First-principles data

PBE0-D3(BJ) on r2SCAN+rVV10 geometries gives one H2 molecule in non-crystalline As₂Se₃ (remark: not checked against measurements; a learned potential made the glass; in some cells a lower path may be missing, or the top is approximate, as no saddle converged) an overall permeation barrier along the optimal minimum-energy path (MEP) through the glass, referenced to the isolated gas species (5-cell median) of 0.39 eV and a diffusion energy barrier ΔE_diff (top of the easiest pathway through the glass, with the lowest-energy site as zero), median value for 5 cells of 0.53 eV.
r2SCAN on r2SCAN+rVV10 geometries predicts that one HCl molecule in non-crystalline GeSe₂ (remark: not checked against measurements; a learned potential made the glass; in some cells the gas only turns or shifts at the saddle, or the barrier is only a lower bound for its path, or a lower path may be missing, or the top is approximate, as no saddle converged, or one of the path's saddles is unconfirmed, so the barrier may be too low) has an overall permeation barrier along the optimal minimum-energy path (MEP) through the glass, referenced to the isolated gas species (5-cell median) of 0.76 eV.